DFT results

Crystal & Space group & System & Functional & Remark & Ionization energy [eV] \\
\hline
AsGa$_2$InSb$_2$ & Cm & (010)-oriented surface, 8.6 Å film & GAM & - & 4.57 \\
Hg$_3$SeTe$_2$ & Imm2 & (010)-oriented surface, 13.6 Å film & LDA & - & 5.04 \\
O$_8$SiSrV$_2$ & P$\bar{3}$ & (10$\bar{1}$0)-oriented surface, 9.2 Å film & HISS & - & 10.21 \\
As$_2$Na$_5$Rb & Immm & (010)-oriented surface, 4.5 Å film & PBEsol & - & 2.67 \\
Ag2SiTe3 & Cc & (010) surface, 6.6 Å film & MS0 & - & 5.25 \\
Br$_6$Li$_2$MnTl & P$\bar{1}$ & (100)-oriented surface, 10.4 Å film & HSE06 & doubtful: the cells may differ in a second way, such as a distortion that only some of them made, so their differences needn't come from the stated change & 7.38 \\
CrLi$_2$NaO$_4$ & I$\bar{4}$2m & (100)-oriented surface, 7.5 Å film & HSE06 & - & 6.21 \\
NaP & - & (001) film, about 10 Å thick, with K for the outermost Na & r²SCAN & - & 1.56 \\
AlGaSe$_4$Sr & P4/nbm & (101)-oriented surface, 9.6 Å film & r²SCAN+rVV10 & - & 5.96 \\
Sb2S3 & - & sheet & r²SCAN+D4 & - & 5.50 \\
Cd$_2$OSe & Cmc2$_1$ & (100)-oriented surface, 7.5 Å film & r²SCAN+D3(BJ)-ATM & - & 6.08 \\
AlGaNSb & Cc & (010)-oriented surface, 3.7 Å film & PBEsol & - & 5.23 \\
AsLa$_2$Sb & P4/mmm & (110)-oriented surface, 9.4 Å film & HISS+SOC & doubtful: this k-mesh is coarse for a metal & 3.92 \\
AlAsGa$_2$Te$_3$ & Cm & (010)-oriented surface, 4.1 Å film & MS0 & - & 5.71 \\
CaK$_2$S$_4$Sn$_2$ & C2/m & (010)-oriented surface, 6.0 Å film & r²SCAN+rVV10 & - & 4.29 \\
Cl$_6$Cs$_2$KRh & Fm$\bar{3}$m & (110)-oriented surface, 7.4 Å film & HISS+SOC & - & 7.14 \\
GeSi5 & R32 & (0001) surface, 12.7 Å film, hydrogen-capped & HISS & - & 5.04 \\
NiPRh & P4/nmm & (100)-oriented surface, 3.5 Å film & HISS & - & 5.22 \\
CsHgNaTe$_2$ & I$\bar{4}$m2 & (100)-oriented surface, 7.1 Å film & MGGAC & - & 4.30 \\
Ag$_2$AlMn$_2$S$_6$ & C2/m & (110)-oriented surface, 9.7 Å film & r²SCAN & - & 5.66 \\
Hg$_2$S$_5$Zn$_3$ & Imm2 & (100)-oriented surface, 5.9 Å film & PBEsol & - & 5.87 \\
GaO & Immm & (010) surface, 4.0 Å film & HISS & - & 6.55 \\
Pb$_3$SeSn$_2$Te$_4$ & I4/mmm & (001)-oriented surface, 15.8 Å film & HSE06 & - & 4.13 \\
Cl$_2$H$_2$MgO & Pnma & (100)-oriented surface, 8.8 Å film & TASK & - & 7.81 \\
LaCuS2 & P3m1 & (11-20) surface, 12.1 Å film & r²SCAN+rVV10 & - & 4.09 \\
CdSe$_3$Zn$_2$ & P3m1 & (11$\bar{2}$0)-oriented surface, 4.1 Å film & r²SCAN & - & 6.07 \\
In$_2$SSe & P6$_3$mc & 2D form, 4 layers & PBEsol+D3(BJ) & - & 5.56 \\
Rb2YScS4 & - & (11-20) film, about 8 Å thick, with Cs for the outermost Rb & LDA & - & 4.57 \\
CsH$_2$N & - & film, in (110) orientation,, about 10 Å thick (on the ordered crystal's own axes), with Li for the outermost H & optB88-vdW & - & 1.06 \\
Se$_8$SnV$_2$Zr & C2 & 2D form, 2 layers & r²SCAN+D3(BJ) & - & 5.86 \\
Pt$_3$Se$_{10}$Ti$_2$ & C2/m & 2D form, 1 layer & HSE06+D3(BJ) & - & 5.52 \\
S$_3$Se$_7$Sn$_3$Zr$_2$ & Cm & 2D form, 2 layers & HSE06+D3(BJ) & doubtful: this k-mesh is coarse for a metal & 6.51 \\